Simulation summary

harmonic transition-state theory on RPBE//rev-vdW-DF2 run on I transfer to the surface (SiH₂I₂* → SiH₂I* + I*) on the Si-terminated TaSi₂(101̄2) slab with a preadsorbed Br layer of 7.9 atoms nm⁻², 1.53 nm² cell (remark: the surface itself rearranges; an adsorbed state may be short-lived; it may split as it lands; the layer has a lower arrangement that the search missed; the layer rearranges into a higher form than its reference, and a lower one may exist; may include a further rebuilding of the surface; only an estimate, as no saddle converged; the reactant is unbound in this method, so this means little) finished: log10(kf/s⁻¹) at 200 °C = -27.4, log10(kf/s⁻¹) at 300 °C = -20.5, log10(kf/s⁻¹) at 400 °C = -15.7